transition-state theory on rev-vdW-DF2//r2SCAN+rVV10 (no better than guessing on published processes) run on pristine Cu(111) compared to a-Ta2O5 with a surface OH density of 4.7 per nm², initial uptake of dimethylbis(methylcyclopentadienyl)hafnium with no inhibitor, precursor partial pressure 10 Pa (remark: this method missed its lab check on sticking probabilities; first steps on ideal surfaces, not a film's selectivity; one patch of a glass that a learned potential made; the limits are for a further step that takes 1 s or no time; the slab has a lower form; this approach missed its lab check on selectivity; uptake on Cu(111) may be too high; uptake on Ta2O5 may be too high) finished: lower limit of log10 of the uptake-rate ratio Cu(111)/Ta2O5 at 150 °C = -9.7, lower limit of log10 of the uptake-rate ratio Cu(111)/Ta2O5 at 250 °C = -8.7, lower limit of log10 of the uptake-rate ratio Cu(111)/Ta2O5 at 350 °C = -7.8, maximum log10 ratio of uptake rates, Cu(111) over Ta2O5, at 150 °C (upper bound) = -6.5, maximum log10 ratio of uptake rates, Cu(111) over Ta2O5, at 250 °C (upper bound) = -6.5, maximum log10 ratio of uptake rates, Cu(111) over Ta2O5, at 350 °C (upper bound) = -6.3